Calculated properties

SnGe₄SiN₈ [C2/m, monoclinic], point defect V(N)⁰ (next to 3 Ge and 1 Si), 28-atom cell, chemical potentials of the pure elements / revPBE (remark: doubtful: it includes the strain energy of another functional's geometry) / defect formation energy 2.12 eV
BeAgGaS3 [P-1], neutral Be-on-Ag antisite, 36-atom cell, from the pure elements / LDA / defect formation energy -0.55 eV
Mo₃TaS₄Se₄ [P3m1, trigonal], point defect Mo(Se)⁰ (site 2 of 4), 36-atom cell, chemical potentials of the pure elements / rev-vdW-DF2 / defect formation energy 4.28 eV
Ni₂Pt₂GeSi₃ [Pm, monoclinic], point defect V(Si)⁰ (next to 4 Ni, 2 Pt and 2 Si), 32-atom cell, chemical potentials of the pure elements / GGA-PBE (remark: doubtful: it includes the strain energy of another functional's geometry) / defect formation energy 1.31 eV
LiBO2 [I-42d], neutral H interstitial, 32-atom cell, from the pure elements / PBEsol+D3 (remark: doubtful: it includes the strain energy of another functional's geometry) / defect formation energy 3.54 eV
In₂ScYN₄ [Pmmm, orthorhombic], point defect V(In)⁰, 32-atom cell, chemical potentials of the pure elements / GGA-PBEsol / defect formation energy 4.03 eV
NbW3S2Se6 [P3m1], neutral W vacancy (site 1 of 3), 36-atom cell, from the pure elements / rev-vdW-DF2 / defect formation energy 4.76 eV
ZrHfSe₂Te₂ [P2/m, monoclinic], point defect Zr(Hf)⁰, 24-atom cell, chemical potentials of the pure elements / MS2 (remark: doubtful: it includes the strain energy of another functional's geometry) / defect formation energy -0.19 eV
Ga3AlO6 [Cm], neutral O vacancy (site 6 of 6), 30-atom cell, from the pure elements / MACE-MPA-0 (machine-learned potential) / defect formation energy 5.79 eV
chalcopyrite-type ZnGeP₂, point defect Ge(Zn)⁰, 32-atom cell, chemical potentials of the pure elements / BLYP (remark: doubtful: it includes the strain energy of another functional's geometry) / defect formation energy 2.66 eV
Ge₂SiC [P3m1, trigonal], point defect Ge(C)⁰, 36-atom cell, chemical potentials of the pure elements / GGA-PBE / defect formation energy -1.60 eV
Y2TaNbO8 [C2], neutral O vacancy (site 3 of 4), 24-atom cell, from the pure elements / GGA-PBE / defect formation energy 6.25 eV
ordered AlP₀.₈As₀.₂ [I-4, tetragonal], point defect Al(As)⁰, 40-atom cell, chemical potentials of the pure elements / r²SCAN / defect formation energy 4.40 eV
Ir, point defect Nᵢ⁰, 27-atom cell, chemical potentials of the pure elements / GGA-PBEsol / defect formation energy 3.39 eV
CsRbH2 [R-3m], neutral Cs vacancy, 28-atom cell, from the pure elements / GGA-PBE / defect formation energy 2.47 eV
Se [P3₁21, trigonal], point defect Hᵢ⁰, biaxially strained by -1% in the (0001) plane, supercell of 27 atoms, pure-element chemical potentials / SevenNet-l3i5+D3(BJ) (machine-learned potential) / defect formation energy 0.54 eV
Mo4S3Se3Te2 [Pm], neutral Te vacancy (site 2 of 2), 24-atom cell, from the pure elements / PBE+D3(BJ) / defect formation energy 1.96 eV
Hf₃SSe₅ [P3m1, trigonal], point defect V(Se)⁰ (site 3 of 5), 63-atom cell, chemical potentials of the pure elements / r²SCAN+rVV10 (remark: doubtful: it includes the strain energy of another functional's geometry) / defect formation energy 3.88 eV
ZrHfSi₂O₈ [I-4m2, tetragonal], point defect Hf(Si)⁰ (site 2 of 2), 36-atom cell, chemical potentials of the pure elements / LDA / defect formation energy 1.53 eV
Co₄MoHf [F-43m, cubic], point defect V(Co)⁰, 24-atom cell, chemical potentials of the pure elements / MACE-MPA-0 (machine-learned potential) / defect formation energy 1.71 eV
ordered Hf₀.₅Zr₀.₅N [P4/nmm, tetragonal], point defect V(Hf)⁰, 32-atom cell, chemical potentials of the pure elements / MACE-MPA-0 (machine-learned potential) / defect formation energy 2.35 eV
TiZr₂HfO₈ [I-4, tetragonal], point defect V(Zr)⁰ (4-fold site), 24-atom cell, chemical potentials of the pure elements / rev-vdW-DF2 (remark: doubtful: it includes the strain energy of another functional's geometry) / defect formation energy 15.66 eV
FeMg₃F₈ [Cmmm, orthorhombic], point defect V(F)⁰ (site 2 of 3), 24-atom cell, chemical potentials of the pure elements / PW91 (remark: doubtful: it includes the strain energy of another functional's geometry) / defect formation energy 6.50 eV
ordered In₀.₅Ga₀.₅N [P3m1, trigonal], point defect In(Ga)⁰ (site 1 of 4), 48-atom cell, chemical potentials of the pure elements / r²SCAN (remark: doubtful: it includes the strain energy of another functional's geometry) / defect formation energy 1.07 eV
W₂TaN₃ [P-6m2, hexagonal], point defect V(N)⁰ (next to 6 W), 24-atom cell, chemical potentials of the pure elements / GGA-PBE / defect formation energy -0.50 eV
Mo₄SSe₃Te₄ [Pm, monoclinic], point defect V(Se)⁰ (site 3 of 3), 24-atom cell, chemical potentials of the pure elements / rev-vdW-DF2 / defect formation energy 3.26 eV
AlInAsP [P3m1, trigonal], point defect Pᵢ⁰, 36-atom cell, chemical potentials of the pure elements / r²SCAN / defect formation energy 2.80 eV
AlGaIn₄P₆ [Pm, monoclinic], point defect Al(P)⁰ (next to 1 Ga and 3 In), 24-atom cell, chemical potentials of the pure elements / GGA-PBEsol (remark: doubtful: it includes the strain energy of another functional's geometry) / defect formation energy 2.25 eV
ordered In₁.₅Al₀.₅O₃ [R3, rhombohedral], point defect V(In)⁰ (site 3 of 3), 40-atom cell, chemical potentials of the pure elements / PET-OMat-S (machine-learned potential) / defect formation energy 7.79 eV
NbPS [Immm, orthorhombic], point defect V(P)⁰, 30-atom cell, chemical potentials of the pure elements / GGA-PBEsol (remark: doubtful: it includes the strain energy of another functional's geometry) / defect formation energy 1.77 eV
millerite (NiS) [R3m, rhombohedral], point defect V(S)⁰, in the nickel-rich limit, using a cell of 30 atoms / GGA-PBE (remark: doubtful: it includes the strain energy of another functional's geometry) / defect formation energy 0.59 eV
Mo₃NbSe₈ [Pmm2, orthorhombic], point defect V(Se)⁰ (site 3 of 4), 24-atom cell, chemical potentials of the pure elements / r²SCAN+D3(BJ) / defect formation energy 3.41 eV